Computed values

| Crystal | Symmetry | Theory | Result |
|---|---|---|---|
| In₁₄Ge₆TeS₂₈ | P-1 | DFT (r2SCAN) | formation enthalpy -0.54 eV atom⁻¹ |
| Ba2ZnP2 | Ibam | DFT (r2SCAN) | net magnetization 0.00 μB/atom |